Calculated properties

[DFT-r2SCAN] Sc3IrRhPb [I4/mmm], I4/mmm order with 100% unlike pairs: heat of formation = -0.89 eV per atom
[r2SCAN-L] Cu2CdSnS3Se [Cm], Cm ordering, 50% unlike pairs (remark: doubtful: it includes the strain energy of another functional's geometry): heat of formation = -0.41 eV per atom
[PET-OMat-S (machine-learned potential)] Ru2CoPt4Cu [P4/mmm]: heat of formation = 0.07 eV per atom
[MS1] GaAl3NAs3 [P3m1]: heat of formation = -0.44 eV per atom